Calculated properties

We ran DFT (PBEsol) on monoclinic Hf₂In₂O₇ (C2/m) (at the lattice parameters of In₂Ge₂O₇) and found that its electron effective mass is 0.42 m_e.
When rhombohedral thallium bismuth sulfide (R3̄m) (at a pressure of 1 GPa) is calculated with DFT (r2SCAN), the lattice parameter along the a axis is 4.096 Å, the unit cell dimension c is 22.08 Å, the D_calc is 7.414 g/cm³, the average nearest-neighbour interatomic distance is 2.920 Å, the distance from thallium to the closest atom in its first coordination shell is 3.172 Å and the d_max from Tl to its first coordination shell is 3.172 Å. In the lab, TlBiS2 (rhombohedral, R-3m) at ambient pressure shows a = 4.15 Å (hexagonal axes).
When monoclinic scandium aluminate (C2/c) is calculated with DFT (PBE), the electron effective mass is 2.35 m_e.
We ran MACE-MPA-0 (machine-learned potential) on Mn2NiCdSb2 (R3m) (remark: without LO-TO splitting) and found that its highest optical phonon frequency at Γ is 246 1/cm.
When rhombohedral AlLuO₆Sc₂ (R3) is calculated with DFT (PBE) (remark: without LO-TO splitting), the highest optical phonon frequency at Γ is 632 1/cm.
When GaAl4PAs4 (R3m) (+2% biaxial strain in the (0001) plane) is calculated with DFT (r2SCAN), the volume is 23.1 Å3/atom.
When monoclinic GeSi₂Sn₅ (Cm) is calculated with r2SCAN+D3(BJ) (remark: doubtful: it includes the strain energy of another functional's geometry), the formation enthalpy is 0.10 eV per atom.
When monoclinic GeNiPdSi (P2₁/m) (+1.5% (001) biaxial strain) is calculated with DFT (PBE), the volume is 14.6 Å3/atom.
We ran PET-OMat-S (machine-learned potential) on WSiC2 (P3m1) and found that its volume is 11.7 Å3/atom.
We ran DFT (PBE) on cubic BST50 (Fm3̄m) (at a pressure of 7.5 GPa) and found that its calculated bandgap energy is 1.88 eV. Experimentally, Ba0.5Sr0.5TiO3 (alloy, Pm-3m) has an optical gap of 3.05 eV (film, spin-coated at 5500 rpm on Si, annealed at 850 C, Tauc plot from reflectance).
When orthorhombic HfO₉Sr₃Ti₂ (Cmmm) (at a pressure of 2 GPa) is calculated with TPSS, the calculated lowest direct band-gap energy E_dir is 2.701 eV.
We ran DFT (PBE) on hexagonal N₂NbSY (P6̄m2) (uniaxial ε_[0001] = +1%, ε_⊥ = 0) and found that its E_strain is 0.897 meV per atom and its applied uniaxial stress (σ > 0 for tension) is 2.113 GPa.